Calculated properties

Formula & Symmetry & System & Functional & Remark & Result \\
\hline
W2CoNiAl4 & P4mm & - & vdW-DF3-opt1 & - & volume per atom 13.4 Å3/atom \\
Sn3HfSSe7 & Cm, #8 & -0.5% uniaxial strain along [010] & rVV10 & - & volume per atom 26.5 Å3/atom \\
intermetallic MoAl2 & P6_422, #181 & - & r²SCAN+SOC & - & volume per atom 15.2 Å3/atom \\
Y5LiIn4 & P4/mmm & at 1 GPa & r2SCAN & - & volume per atom 25.8 Å3/atom \\
CO2 phase III & - & - & LDA & - & enthalpy of formation -1.37 eV per atom \\
Zr3SSe3Te2 & P3m1, #156 & - & HSE06+D3(BJ) & - & DOS within ~0.2 eV of EF 0.102 states/eV per atom \\
CSi5 & R32 & - & GAM & - & calculated band gap 0.57 eV \\
intermetallic Ru3Rh2Co7 & P3m1, #156 & - & PET-OMat-S (machine-learned potential) & - & elastic stiffness c44 96.93 GPa; Voigt-Reuss-Hill Poisson ratio ν_VRH 0.252; longitudinal sound speed in the polycrystalline material 5.723 km/s; speed of sound (shear waves, polycrystal) 3.295 km/s; θD^el 472.0 K \\
BaPb4S5 (barium lead sulfide) & Immm, #71 & - & sX-LDA & - & calculated smallest valence-to-conduction band gap at the same k-point 1.290 eV \\
DyZnSi & P-6m2 & - & SCAN+rVV10 & - & DOS within ~0.2 eV of EF 1.494 states/eV per atom; ⟨vF⟩ 1.622 10⁵ m/s; spin polarization near the Fermi level -76.30 %; maximum site-projected spin moment 4.892 μ_B \\
HgPbF6 & R-3 & on the lattice of HgRhF6 & HSE06 & - & calculated smallest valence-to-conduction band gap at the same k-point 3.293 eV \\
K2ZnSnSe4 (potassium zinc tin selenide) & I-42m, #121 & - & PBEsol & without LO-TO splitting & ω_max(Γ) 247 cm-1 \\
MgCdS2 & P3m1 & on the lattice of MgZnS2 & DD-r²SCANH & - & calculated band gap 4.21 eV \\
Si2AsP & Amm2, #38 & - & PET-MAD-S 1.6 (machine-learned potential) & - & Voigt–Reuss–Hill shear modulus 55.74 GPa; Hill-averaged Young's modulus 138.5 GPa; Voigt-Reuss-Hill Poisson ratio ν_VRH 0.242; longitudinal sound speed in the polycrystalline material 6.458 km/s; speed of sound (shear waves, polycrystal) 3.765 km/s; θD^el 482.5 K \\
In4PAsSb2 & Aem2, #39 & - & HSE06 & doubtful: it includes the strain energy of another functional's geometry & configurational energy (I-42m ordering taken as zero) -14.90 meV per atom \\
PbAl2ZrO6 (lead aluminum zirconium oxide) & R32, #155 & - & r2SCAN & - & lattice parameter a 5.296 Å; lattice constant c 12.93 Å; mass density 7.114 g/cm^3; average nearest-neighbor distance 1.973 Å \\
BeCd6Te7 (beryllium cadmium telluride) & R3, #146 & - & HSE06 & - & enthalpy of formation -0.56 eV per atom \\
intermetallic MgFeRh4Al2 & P4/mmm, #123 & - & PBEsol & - & elastic stiffness c13 131.3 GPa; elastic stiffness c33 312.4 GPa; elastic stiffness c44 116.9 GPa; maximum site-projected spin moment 3.202 μ_B; Voigt-Reuss-Hill Poisson ratio ν_VRH 0.270; longitudinal sound speed in the polycrystalline material 6.288 km/s \\
α-TeVO4 & - & +1.5% biaxial strain in the (100) plane, other dimensions held & HSEsol & - & magnetization M 0.17 μB per atom \\
intermetallic URuGa & P-62m, #189 & +0.75% uniaxial strain along [0001] & PBEsol & - & volume per atom 17.5 Å3/atom \\
Pd2B (palladium boride) & Pnnm, #58 & -0.8% uniaxial strain along [010] & PET-OMat-S (machine-learned potential) & - & strain energy Es 0.223 meV per atom; longitudinal stress in uniaxial tension (+) or compression (−) -0.702 GPa \\
intermetallic Mn2Fe4CoNi5 & Pmm2, #25 & - & MEAM (force field) & - & volume per atom 11.5 Å3/atom \\
Zn4S2SeTe & I-42m, #121 & - & r2SCAN & - & calculated band gap 1.82 eV \\
intermetallic Mn2AlZn & P4/mmm, #123 & - & r2SCAN & - & elastic stiffness c12 53.45 GPa; elastic stiffness c13 66.97 GPa; elastic stiffness c33 112.8 GPa; elastic stiffness c44 102.0 GPa; maximum site-projected spin moment 3.272 μ_B; Voigt-Reuss-Hill Poisson ratio ν_VRH 0.210 \\
SmCsSe2 (samarium cesium selenide) & R-3m, #166 & - & PBEsol & without LO-TO splitting & ω_max(Γ) 155 cm-1 \\
Zr2TaCu3 & P4/mmm & - & PBEsol & - & bulk elastic modulus 149 GPa \\
intermetallic Ba2Pd2Ag & C2/c, #15 & - & PBEsol & - & mass density 7.745 g/cm^3; average nearest-neighbor distance 2.919 Å; lattice parameter a 10.02 Å; length of lattice vector b 5.965 Å; lattice constant c 8.804 Å; conventional unit cell angle β 103.9 ° \\
SnZrBr6 & C2/m & - & PET-OMat-S+D3(BJ) (machine-learned potential) & without LO-TO splitting & ω_max(Γ) 215 cm-1 \\
CsNpCuS3 (cesium neptunium copper sulfide) & Cmcm, #63 & - & HISS & - & magnetization M 0.50 μB per atom \\
Ti2Pt2S6TeSe & P1 & - & PBEsol+DMFT & - & maximum dynamically screened moment of a d shell in the paramagnetic state 0.048 μ_B; maximum equal-time d-shell moment 1.477 μ_B \\
intermetallic Ru5InAl4 & P4/mmm, #123 & - & PBEsol & - & volume per atom 13.8 Å3/atom \\
LuCuO2 & R-3m & - & MACE-MPA-0 (machine-learned potential) & - & elastic stiffness c44 21.39 GPa; Voigt-Reuss-Hill Poisson ratio ν_VRH 0.352; longitudinal sound speed in the polycrystalline material 4.938 km/s; speed of sound (shear waves, polycrystal) 2.359 km/s; θD^el 322.6 K \\